Formula; Symmetry; System; Theory; Remark; Result
Ti2RhCuAl2; P-6m2; -; PBEsol; -; bulk modulus B_0 148 GPa
YTiInGa; F-43m; -; PBEsol+SOC; not the ground state; magnetic moment per atom 0.27 Bohr magnetons per atom
HfNb3AuIn; P1; -; BLYP; -; N(E) within ~0.4 eV of E_F 0.792 states/eV per atom
Ac₂O₃ (actinium oxide); P-3m1; pressurized to 16 GPa; PBEsol; without LO-TO splitting; maximum zone-center phonon frequency (no LO-TO splitting) 450 1/cm
theta-Al₂Cu; -; -; PBEsol; -; product of resistivity and electron mean free path along the c direction 6.729 10⁻¹⁶ Ω m²
PSi₂Zr₆; P-62m; -; r²SCAN; -; "mass density 6.039 g/cm3; avg. NN distance r_NN 2.764 Å; cell parameter a 7.311 Å; unit-cell edge length c 3.769 Å; mean distance d_avg of the 9 nearest atoms from the Si site 2.868 Å"
Pt4Au; R-3m; -; LDA; -; average volume per atom 15.2 Å³ per atom
SrNbO3; I4/mcm; -; HSE06; doubtful: it includes the strain energy of another functional's geometry; ΔE_f -2.88 eV per atom
BaGaIrNi; R3m; -; r²SCAN; doubtful; electrical resistivity at 300 K 88.0 μΩ-cm
GaI₆In; C2; -; rVV10; -; electron effective mass 0.78 m_e
AlSSbSi; P3m1; -; PBEsol+D3; doubtful; hole effective mass m_h* harmonically averaged over directions 0.210 m_e
Br₂CdCl₂Rb₂; I4/mmm; -; HSE06; -; ΔE_f -1.67 eV per atom
Ba₂Ge₃Mn₄Pb; Amm2; -; PBEsol; doubtful; unit-cell edge length c 12.34 Å
YNiAl2; Cmcm; -; r²SCAN; -; "EPC constant λ 0.247; electronic MFP λ_e (T = 300 K) 9.630 nm"
CaCu₄Mg₂; I4/mmm; -; LDA; -; average volume per atom 15.8 Å³ per atom
NaMgRhH6; F-43m; -; r²SCAN; -; ΔE_f -0.38 eV per atom
BCuTi; Cmcm; under biaxial strain of -1.5% in the (001) plane; MACE-MPA-0 (machine-learned potential); -; average volume per atom 10.7 Å³ per atom
IrPtTi₄; P4/mmm; -; r²SCAN+D3(BJ)-ATM+SOC; -; ΔE_f -0.77 eV per atom
Au₂CaSb₂Sr₃; P-4m2; -; PBEsol; -; "polycrystalline longitudinal sound velocity 3.380 km/s; speed of sound (shear waves, polycrystal) 1.923 km/s; Debye characteristic temperature from elastic data 208.8 K"
CaGa₃Ir; I4mm; -; r²SCAN; -; ΔE_f -0.56 eV per atom
CdMgTe₇Zn₅; Cm; -; HSE06; without LO-TO splitting; maximum zone-center phonon frequency (no LO-TO splitting) 261 1/cm
BGaP₂; R3m; uniaxially strained by -1.5% along [1-100]; r²SCAN+D3(BJ); -; average volume per atom 15.5 Å³ per atom
FeAsF6; R-3; -; G0W0+BSE; not the ground state; "binding energy E_bind of the lowest momentum-direct exciton 0.846 eV; energy of the lowest optically active exciton 4.763 eV; refractive index n at 589 nm with electron-hole interaction 1.756"
AsPRu; Pmn2₁; -; optB88-vdW; -; electron effective mass 0.73 m_e
H₂Lu₂SeTe; P-6m2; m/n superlattice, m = 2, n = 2; PET-OMat-S (machine-learned potential); -; average volume per atom 17.0 Å³ per atom
Zn2GaPN4; I-4; +1% biaxial strain in the (001) plane; PET-MAD-S 1.6 (machine-learned potential); -; "E_strain 1.626 meV per atom; mean biaxial stress (tension positive) 2.429 GPa"
AuLaS₃Sr; Cmcm; -; PBEsol; -; average volume per atom 23.6 Å³ per atom
N₃WZr₂; C2/m; -; LDA; -; N(E) within ~0.4 eV of E_F 0.387 states/eV per atom
BeCd₃SeTe₃; Cm; -; LDA; -; hole effective mass m_h* harmonically averaged over directions 0.203 m_e
Br₄K₃Tl; Pm-3m; -; LDA; -; ΔE_f -1.74 eV per atom
Al₃As₃In₂Sb₂; Imm2; -; r²SCAN; -; average volume per atom 27.5 Å³ per atom
Cl₄CsRb₂Tl; P2/m; -; PBEsol; -; "Voigt–Reuss–Hill shear modulus 7.80 GPa; Hill Young's modulus E_H 20.38 GPa; isotropic Poisson ratio (VRH) 0.306; polycrystalline longitudinal sound velocity 2.712 km/s; speed of sound (shear waves, polycrystal) 1.435 km/s"